cubic SrTiO3 (Pm-3m) with Sb at 3.7% of the Ti positions and a dopant density of 6.2 × 10²⁰ /cm³, periodic neutral impurities, r2SCAN lattice of the undoped host, spin-orbit coupling neglected
functional: DFT (r2SCAN)
remark: not checked against measurements; forms that distort the whole host were lower
Fermi energy E_F above the conduction-band minimum (CBM): 0.108 eV

ZnSe (F-43m) with Al replacing 3.12% of the Zn atoms (6.9×10²⁰ cm⁻³), periodic neutral impurities, r2SCAN lattice of the undoped host, spin-orbit coupling neglected
functional: DFT (r2SCAN)
remark: not checked against measurements; the sampled k-points may miss some valleys
Fermi level relative to the conduction band minimum of the undoped host at the same electron concentration with a jellium background: 1.167 eV

InGaZnO4 (R3m) with [Si_Zn] = 4.9×10²⁰ cm⁻³ (4% of all Zn sites), crystal with separate Ga and Zn layers, neutral dopants in a periodic supercell, undoped r2SCAN lattice parameters, C_s site symmetry, without SOC
functional: LAK on r²SCAN geometries
remark: not checked against measurements
Fermi energy E_F above the conduction-band minimum (CBM): 1.092 eV

ZnO:Ge (P6_3mc, N_Ge = 8.8×10²⁰ cm⁻³, substitutional on 2.08% of the Zn sublattice), regular array of uncharged dopant atoms, r2SCAN-optimized cell of the undoped host, site point group 3m, spin-orbit effects omitted
functional: LAK on r²SCAN geometries
remark: not checked against measurements; the Fermi level is uncertain
Fermi energy E_F above the conduction-band minimum (CBM): 1.437 eV

InGaZnO4 (R3m) with Sb on 25% of the Zn sites (3.1×10²¹ cm⁻³), crystal with Ga and Zn in separate layers, periodic array of neutral dopants, at the undoped r2SCAN lattice, site symmetry 1, no spin-orbit coupling
functional: DFT (r2SCAN)
remark: not checked against measurements; the host is distorted throughout the cell; another form is close in energy, and other methods may prefer it; the Fermi level is uncertain
Fermi energy E_F above the conduction-band minimum (CBM): 1.236 eV

GaN (P63mc) with Ti on 2.78% of the Ga sites (1.2×10²¹ cm⁻³), periodic array of neutral dopants, at the undoped r2SCAN lattice, site symmetry m, no spin-orbit coupling
functional: LAK on r²SCAN geometries
remark: not checked against measurements; another form is close in energy, and other methods may prefer it; dopant states pin the Fermi level, so the carrier count is an estimate
Fermi energy referenced to the CBM (RBA, dopant-free host, same electron density): 0.285 eV
electronic density of states at E_F from the undoped band structure, rigidly filled with the same number of conduction electrons: 4.3e+20 per eV per cm³

InGaZnO4 (R3m) containing 1.4×10²¹ cm⁻³ of P_Ga defects (11.1% of Ga sites), crystal with separate Ga and Zn layers, neutral dopants in a periodic supercell, undoped r2SCAN lattice parameters, C_s site symmetry, without SOC
functional: TASK on r²SCAN geometries
remark: not checked against measurements; another form is close in energy, and other methods may prefer it
Fermi energy referenced to the CBM (RBA, dopant-free host, same electron density): 1.793 eV
electronic density of states at E_F from the undoped band structure, rigidly filled with the same number of conduction electrons: 3.1e+21 per eV per cm³

cubic SrTiO3 (Pm-3m) with La at 3.7% of the Sr positions and a dopant density of 6.2 × 10²⁰ /cm³, periodic neutral impurities, r2SCAN lattice of the undoped host, spin-orbit coupling neglected
functional: TASK on r²SCAN geometries
remark: not checked against measurements; forms that distort the whole host were lower
Fermi level relative to the conduction band minimum of the undoped host at the same electron concentration with a jellium background: 0.103 eV

HfS2:Br (space group P-3m1) with Br substituting 1.04% of S, [Br_S] = 3.1×10²⁰ cm⁻³, layered bulk, periodic dopants (q = 0), undoped r2SCAN+rVV10 cell, w/o SOC
functional: LAK on r²SCAN+rVV10 geometries
remark: not checked against measurements
Fermi level relative to the conduction band minimum of the undoped host at the same electron concentration with a jellium background: 0.072 eV

InSb (F-43m) with Se replacing 1.56% of the Sb atoms (2.3×10²⁰ cm⁻³), ordered neutral dopants, r2SCAN+rVV10 lattice parameters of the pristine host, spin-orbit coupling neglected
functional: TASK on r²SCAN geometries
remark: not checked against measurements; the sampled k-points may miss some valleys
Fermi level relative to the conduction band minimum of the undoped host at the same electron concentration with a jellium background: 0.898 eV

MgZnO2 (Pmc21) with 12.5% of the Zn sites occupied by In (2.6×10²¹ cm⁻³), chemically ordered alloy, periodic neutral impurities, r2SCAN lattice of the undoped host, spin-orbit coupling neglected
functional: LAK on r²SCAN geometries
remark: not checked against measurements
Fermi level relative to the conduction band minimum of the undoped host at the same electron concentration with a jellium background: 1.561 eV

InSb (F-43m) with Te replacing 6.25% of the Sb atoms (9.0×10²⁰ cm⁻³), ordered neutral dopants, r2SCAN+rVV10 lattice parameters of the pristine host, spin-orbit coupling neglected
functional: LAK on r²SCAN geometries
remark: not checked against measurements
Fermi energy referenced to the CBM (RBA, dopant-free host, same electron density): 0.999 eV
electronic density of states at E_F from the undoped band structure, rigidly filled with the same number of conduction electrons: 4.1e+21 per eV per cm³

InGaZnO4 (R3m) with [Zr_Zn] = 4.9×10²⁰ cm⁻³ (4% of all Zn sites), Ga and Zn ordered into separate layers, periodic impurities in the neutral charge state, lattice vectors from r2SCAN before doping, SOC off
functional: DFT (r2SCAN)
remark: not checked against measurements
Fermi level relative to the conduction band minimum of the undoped host at the same electron concentration with a jellium background: 1.140 eV

crystalline BAs (F-43m) containing 3.12 Sn_B impurities per hundred B sites (1.1×10²¹ cm⁻³), periodic neutral impurities, r2SCAN lattice of the undoped host, spin-orbit coupling neglected
functional: DFT (r2SCAN)
remark: not checked against measurements
Fermi energy E_F above the conduction-band minimum (CBM): 0.278 eV

crystalline BP (F-43m) containing 6.25 S_P impurities per hundred P sites (2.7×10²¹ cm⁻³), periodic neutral impurities, r2SCAN lattice of the undoped host, spin-orbit coupling neglected
functional: HSE06 on r²SCAN geometries
remark: not checked against measurements
Fermi level relative to the conduction band minimum of the undoped host at the same electron concentration with a jellium background: 0.486 eV

GaSb (F-43m) with Se replacing 1.56% of the Sb atoms (2.7×10²⁰ cm⁻³), ordered neutral dopants, r2SCAN+rVV10 lattice parameters of the pristine host, spin-orbit coupling neglected
functional: DFT (r2SCAN)
remark: not checked against measurements
Fermi energy referenced to the CBM (RBA, dopant-free host, same electron density): 0.424 eV
electronic density of states at E_F from the undoped band structure, rigidly filled with the same number of conduction electrons: 1.9e+21 per eV per cm³